First-principles data

Compound, Symmetry, Case, Functional, Remark, Result
Mg3PCl3, #221, -, PBE, doubtful, hole mass (harmonic mean over directions) 0.677 m_e
HfSSe, #12, -, GW (G0W0 from PBE), -, calculated smallest direct gap 1.138 eV
In2AlGaO6, #8, -4.5% biaxial strain in the (100) plane, PBEsol, -, longest distance from O to its first shell of neighbours 1.864 Å; strain normal to the (100) plane 4.880 %
Pb2HfTiO6, #87, -, PBE, -, lattice constant a 5.714 Å; lattice constant c 8.170 Å; density 9.174 g/cm³; mean distance to the nearest neighbour 2.136 Å; shortest distance from Ti to its first shell of neighbours 1.987 Å; longest distance from Ti to its first shell of neighbours 1.989 Å
ReMoTe4, #187, -, LDA, -, net moment 0.00 μB per atom
CdZnAsI, #156, -, PBEsol+D3(BJ), -, lowest optical phonon at the zone centre (negative if imaginary) 37.06 cm⁻¹
LaInSb, #109, -, r2SCAN, -, density of states within about 0.2 eV of the Fermi level 0.381 states/eV per atom
La2CrO6, I-42m, -1% biaxial strain in the (001) plane, PBE, doubtful, mean electron mass 1.50 electron masses
AlB7N8, Cm, -, PBE, -, shortest distance from Al to its first shell of neighbours 1.771 Å; longest distance from Al to its first shell of neighbours 1.814 Å
BaSrFeBiSe6, #216, at 1.5 GPa, MACE-MPA-0 (machine-learned potential), -, volume 27.9 Å³ per atom
Cd2Zn2S3Se, P3m1, "+3% biaxial strain in the (0001) plane, other dimensions held", PET-OMAD-S (machine-learned potential), without LO-TO splitting, top optical phonon 309 cm⁻¹
titanium monosilicide (TiSi), #65, -1.5% biaxial strain in the (001) plane, PBE, -, volume 14.3 Å³ per atom